[HSE06-D3(BJ)] low-cristobalite SiO2(101) (single-silanol coverage: 4.9 nm⁻²), band of the O-H stretch of weakly hydrogen-bonded OH bonded to Si (2 modes per cell) at the reacting site before the step O-HfCl3* + H2O2 → O-HfCl2(OOH)* + HCl (earlier: HfCl4 binds at O-H and loses Cl as HCl), 1.6 nm² cell (remark: not checked against measurements): infrared band strength per cell for out-of-plane polarisation = 86 km/mol